| crystal | symmetry | theory | remark | direct absorption edge (α = 1 μm⁻¹) [eV] | theoretical offset of the absorption onset above the band gap [eV] | direct absorption edge (α = 10 μm⁻¹) [eV] | 589 nm absorption coefficient due to k-conserving transitions [per μm] | ideal solar cell efficiency η (thickness L = 0.5 μm, direct absorption) [%] |
|---|---|---|---|---|---|---|---|---|
| triclinic C₈H₃₂Mg₂N₂O₂₄ | No. 2 | r2SCAN+rVV10 shifted to the HSE06 gap | - | 4.36 | 0.05 | 4.58 | 0.00 | 0.0 |
| triclinic PtC₂N₂H₈Cl₂ | No. 2 | r2SCAN+rVV10 shifted to the HSE06 gap | - | 4.64 | 1.34 | 4.80 | 0.00 | 0.3 |
| rhombohedral Li₂MnVF₆ | No. 146 | r2SCAN+U shifted to the HSE06 gap | - | 4.53 | 0.87 | 8.16 | 0.00 | 0.0 |
| trigonal YFe₃(BO₃)₄ | No. 152 | r2SCAN+U shifted to the HSE06 gap | - | 3.86 | 0.08 | 4.14 | 0.00 | 0.2 |
| tetragonal K₄ThMo₄O₁₆ | No. 88 | r2SCAN shifted to the HSE06 gap | - | 5.64 | 0.09 | 5.77 | 0.00 | 0.0 |
| triclinic RbNa₅Be₈O₁₁ | No. 2 | r2SCAN shifted to the HSE06 gap | - | 5.83 | 0.29 | 7.55 | 0.00 | 0.0 |
| monoclinic C₁₉H₁₅N₃OS | No. 4 | r2SCAN+rVV10 shifted to the HSE06 gap | - | 3.42 | 0.04 | 3.46 | 0.00 | 1.6 |
| Rb2KInCl4 | P2/m | r2SCAN+rVV10 shifted to the HSE06 gap | - | 4.31 | 0.20 | 4.70 | 0.00 | 0.0 |
| monoclinic Na₃PtF₇ | No. 8 | r2SCAN shifted to the HSE06 gap | - | 4.45 | 0.10 | 7.02 | 0.00 | 0.0 |
| trigonal RbVSbI₆ | No. 149 | r2SCAN+U+rVV10 shifted to the HSE06 gap | - | 2.86 | 0.12 | 3.02 | 0.00 | 6.0 |
| triclinic Cu₉O₂(PO₄)₄(OH)₂ | No. 2 | r2SCAN shifted to the HSE06 gap | - | 3.68 | 0.03 | 3.94 | 0.00 | 0.6 |
| hexagonal RaCoO₃ | No. 194 | r2SCAN+U shifted to the HSE06 gap | - | 3.21 | 0.52 | 3.29 | 0.00 | 2.7 |
| LaGaTeO6 | P-31c | r2SCAN shifted to the HSE06 gap | - | 5.71 | 0.43 | 6.02 | 0.00 | 0.0 |
| KCoTiO4 | I-4 | r2SCAN+U shifted to the HSE06 gap | - | 3.27 | 0.41 | 3.71 | 0.00 | 3.1 |
| Na2CoSi4O10 | P-1 | r2SCAN+U shifted to the HSE06 gap | - | 5.72 | 1.21 | 6.88 | 0.00 | 0.0 |
| monoclinic CsNa₂Be₆(BO₃)₅ | No. 5 | r2SCAN shifted to the HSE06 gap | - | 6.91 | 0.72 | 8.20 | 0.00 | 0.0 |
| orthorhombic Ca₂MgO₃ | No. 71 | r2SCAN shifted to the HSE06 gap | - | 5.89 | 0.04 | 6.21 | 0.00 | 0.0 |
| rhombohedral NaLa₂SbO₆ | No. 148 | r2SCAN shifted to the HSE06 gap | - | 6.19 | 0.41 | 6.32 | 0.00 | 0.0 |
| monoclinic K₃PuO₄(OH)₂·2H₂O | No. 14 | r2SCAN shifted to the HSE06 gap | - | 4.22 | 0.53 | 4.28 | 0.00 | 0.0 |
| AuScO2 | R-3m | r2SCAN shifted to the HSE06 gap | - | 2.95 | 0.00 | 3.04 | 0.00 | 5.2 |
| MgNiSiO4 | Pnma | r2SCAN+U shifted to the HSE06 gap | - | 5.68 | 0.35 | 6.15 | 0.00 | 0.0 |
| monoclinic CaNpCl₆ | No. 12 | r2SCAN+rVV10 shifted to the HSE06 gap | - | 4.53 | 0.96 | 4.63 | 0.00 | 0.3 |
| monoclinic Rb₂NaZn₂H₅C₄O₁₄ | No. 14 | r2SCAN+rVV10 shifted to the HSE06 gap | - | 7.22 | 0.89 | 7.99 | 0.00 | 0.0 |
| LiSiBS4 | I-4 | r2SCAN shifted to the HSE06 gap | - | 4.52 | 0.47 | 5.02 | 0.00 | 0.0 |
| monoclinic TlCoInF₆ | No. 12 | r2SCAN+U shifted to the HSE06 gap | - | 4.17 | 0.30 | 6.30 | 0.00 | 0.0 |
| triclinic (H₃S)(BF₄) | No. 2 | r2SCAN+rVV10 shifted to the HSE06 gap | - | 9.01 | 0.07 | 9.26 | 0.00 | 0.0 |
| trigonal RbTlUCl₆ | No. 163 | r2SCAN+U shifted to the HSE06 gap | - | 4.42 | 1.20 | 4.98 | 0.00 | 0.2 |
| monoclinic Cs₂Tl₂CaCl₆ | No. 12 | r2SCAN+rVV10 shifted to the HSE06 gap | - | 5.06 | 0.25 | 5.45 | 0.00 | 0.0 |
| monoclinic Mg₃(TeO₃)₂Cl₂ | No. 12 | r2SCAN+rVV10 shifted to the HSE06 gap | - | 5.01 | 0.21 | 5.37 | 0.00 | 0.0 |
| rhombohedral RbTbS₂ | No. 166 | r2SCAN+rVV10 shifted to the HSE06 gap | 4f levels left out | 3.87 | 0.69 | 3.93 | 0.00 | 0.1 |
| orthorhombic Rb₄TlI₅ | No. 71 | r2SCAN+rVV10 shifted to the HSE06 gap | - | 4.17 | 0.03 | 4.17 | 0.00 | 0.0 |
| orthorhombic Na₂BaNb₂O₇ | No. 44 | r2SCAN shifted to the HSE06 gap | - | 4.53 | 0.66 | 5.15 | 0.00 | 0.0 |